DFT results

tantalum at the Σ5 [001](210) symmetrical tilt grain boundary in fcc copper (number of solute atoms per unit GB area = 1.17 nm⁻²) was studied in RPBE (remark: the same calculation in r2SCAN missed its lab check), where its E<sub>seg</sub> at the most stable site (reference: most stable site in bulk Cu, negative = bound) equals -0.39 eV.